Calculated properties

r²SCAN+rVV10 gives Fe<sub>5</sub>Na<sub>2</sub>O<sub>11</sub>Pb<sub>2</sub> [#1] a density of 5.67 g/cm³, an energy above competing phases of 163 meV/atom and a cohesive energy of 4.71 eV/atom. r²SCAN+rVV10 predicts that Cl<sub>2</sub>Cs<sub>2</sub>F<sub>2</sub>Zn [#62] has a density of 4.07 g/cm³, an energy above competing phases of 45 meV/atom and a cohesive energy of 3.53 eV/atom. r²SCAN gives FeH3 [Pm-3m] a density of 5.16 g/cm³, an energy above competing phases of 391 meV/atom, a cohesive energy of 2.53 eV/atom and a states at Fermi level of 0.30 per eV per atom. r²SCAN predicts that CsTl4F5 [I-4] has a density of 7.50 g/cm³. r²SCAN predicts that AlBiO<sub>6</sub>Te [#149] has a density of 6.81 g/cm³, an energy above competing phases of -12 meV/atom and a cohesive energy of 4.63 eV/atom. r²SCAN predicts that CuS<sub>2</sub>Sc [#156] has a density of 3.96 g/cm³, an energy above competing phases of -30 meV/atom and a cohesive energy of 4.95 eV/atom. r²SCAN+U gives FeGaO<sub>6</sub>Rh<sub>2</sub> [#187] a density of 6.67 g/cm³ and an energy above competing phases of 32 meV/atom. PBE predicts that B2 TiPt [Pm-3m] has a density of 12.55 g/cm³, an energy above competing phases of 146 meV/atom, a cohesive energy of 6.19 eV/atom and a states at Fermi level of 1.40 per eV per atom.